Simulation summary

## S on N's site with added H near the interface of Si3N4 on the polar faces of GaN, distance from interface 1 3.9 Å, within GaN, (0001) Ga-face in contact with Si3N4
TASK results
remark: one site in one model; the same calculation in HSE06 missed its lab check
E(+2/0) − EV, with EV of GaN: 2.18 eV